We ran r2SCAN meta-GGA on MgZrRuRh [P-43m, No. 215] (remark: doubtful) and found that its energy relative to the F-43m ordering is 8.620 meV/atom.

We ran DFT (PBEsol) on ZrNH [P4_222, No. 93] and found that its energy relative to the F-43m ordering is 229.5 meV/atom.

When LiZrCoSi [P42/mmc] is calculated with MACE-MPA-0 (machine-learned potential), the energy relative to the F-43m ordering is 237.2 meV/atom.

When ZrIrAs [P4_2/mmc, No. 131] is calculated with RPA@r2SCAN, the energy relative to the F-43m ordering is 399.3 meV/atom.

We ran PET-OMat-S (machine-learned potential) on CaHF [P4_222, No. 93] and found that its energy relative to the F-43m ordering is -14.75 meV/atom.

We ran LAK on LiNbCoAl [P-43m, No. 215] (remark: doubtful: it includes the strain energy of another functional's geometry) and found that its energy relative to the F-43m ordering is 204.2 meV/atom.

We ran HSE06 hybrid DFT on KRbNaHoF6 [P4/nmm, No. 129] (remark: doubtful: it includes the strain energy of another functional's geometry) and found that its energy relative to the F-43m ordering is 49.15 meV/atom.

We ran AM05 on TaRuCoGa [P-43m] (remark: doubtful: it includes the strain energy of another functional's geometry) and found that its energy relative to the F-43m ordering is -43.73 meV/atom.

When PdAgZnAl [P4/nmm, No. 129] is calculated with BEEF-vdW (remark: doubtful: it includes the strain energy of another functional's geometry), the energy relative to the F-43m ordering is -17.43 meV/atom.

When ZrRuFeSn [P4/nmm] is calculated with MS0 (remark: doubtful: it includes the strain energy of another functional's geometry), the energy relative to the F-43m ordering is 2.417 meV/atom.

When LiZrNiIn [P-43m, No. 215] is calculated with optB86b-vdW (remark: doubtful: it includes the strain energy of another functional's geometry), the energy relative to the F-43m ordering is 174.6 meV/atom.

We ran r2SCAN meta-GGA on VFeCoGa [P4_2/mmc, No. 131] (remark: doubtful) and found that its energy relative to the F-43m ordering is -18.52 meV/atom.

We ran DFT-LDA on BaSrZrTaO6 [P42/mmc] (remark: doubtful: it includes the strain energy of another functional's geometry) and found that its energy relative to the F-43m ordering is -2.104 meV/atom.

We ran PET-OMat-S (machine-learned potential) on CaLaAuGa [P4/nmm, No. 129] and found that its energy relative to the F-43m ordering is 44.92 meV/atom.

When NaCaIrH6 [P4_2/mmc, No. 131] is calculated with DFT-LDA, the energy relative to the F-43m ordering is 5.996 meV/atom.

We ran DFT (PBEsol) on BaPbHfNbO6 [P4/nmm, No. 129] and found that its energy relative to the F-43m ordering is 3.804 meV/atom.